{"compound": "CaSc2Pt3(101) slab", "space_group": "P4/mmm", "system": "12.4 Å film", "method": "HSE06", "calculated VBM–CBM gap [eV]": 0.00}